Calculated properties

The band of the Hf-N stretch of N bonded to two C and Hf (mixed with the rock of CH3 bonded to C; rock of CH3 bonded to N; the higher in wavenumber of 2 such; 2 modes per cell) at the reacting site after the step N-H* + Hf(NEtMe)4 → N-Hf(NEtMe)3* + HNEtMe on NH2-terminated α-cristobalite SiO2(101) (4.9 NH2/nm²) (lateral cell size 1.6 nm²) was studied in r2SCAN+rVV10 (remark: not checked against measurements; one of several forms of this termination; the product may have lower forms), where its integrated IR absorption intensity per cell, polarised along the surface normal equals 6.6 km/mol.
The band of the rock of CH3 bonded to Si (mixed with the wag of SiH2 bonded to C and Ge; Si-C stretch of CH3 bonded to Si; the lower in wavenumber of 2 such; one mode per cell) at the reacting site after the step SiH3CH3(g) → SiH2CH3* + H* (at the two atoms of one dimer (bare Ge and bare Ge)) on otherwise H-passivated Si(001)-(2×1) surface (lateral cell size 2.4 nm²) was studied in rev-vdW-DF2 (remark: not checked against measurements; the product may have lower forms), where its integrated IR absorption intensity per cell, polarised along the surface normal equals 5.9 km/mol.
The band of the symmetric Si-C stretch of CH3 bonded to Si (mixed with the Al-O stretch of O bonded to Al and Si; one mode per cell) at the reacting site after the step O-H* + SiMe3(NMe2) → O-SiMe3* + HNMe2 on amorphous Al2O3 with 7.2 OH/nm² (lateral cell size 1.1 nm²) was studied in rev-vdW-DF2 (remark: not checked against measurements; one small patch, and a learned potential made the glass; the product may have lower forms), where its integrated IR absorption intensity per cell, polarised along the surface normal equals 4.9 km/mol.
The band of the Mo-Cl stretch of Cl bonded to Mo (mixed with the Ru-O stretch of O bonded to Mo and Ru; one mode per cell) at the reacting site before the step MoO2Cl* → MoO2* + Cl* (earlier: MoO2Cl2 dissociates at its bond to Cl) on adsorbate-free Ru(0001) (lateral cell size 1.0 nm²) was studied in GGA-PBEsol (remark: not checked against measurements), where its integrated IR absorption intensity per cell, polarised along the surface normal equals 13 km/mol.